First-principles data

[r²SCAN] ZnV2O4 (space group I41/amd), P substituting for Zn, 1 in 4 (remark: not the ground state; doubtful): lattice parameter a = 5.891 angstrom, lattice parameter c = 8.570 angstrom, average distance from the dopant site to its 4 nearest neighbors = 1.905 angstrom, change in average atomic volume = 0.895 %
[r²SCAN] ScAl2N3 (space group Cm), substitutional C impurity at the N site (C_N) (site 2 of 6), 16.7% C doping (remark: doubtful): net spin magnetisation per cell = 0.250 μB, largest single-site spin moment (m_max) = 0.076 μB
[r²SCAN] CsKNa2Te2 (10-10) (space group P-3m1), film thickness 4.6 Å: surface energy σ = 0.5 J/m²
[HSE03] Be2SeTe (110) (space group I-42d), film thickness 7.6 Å: E_vac − E_VBM = 6.1 eV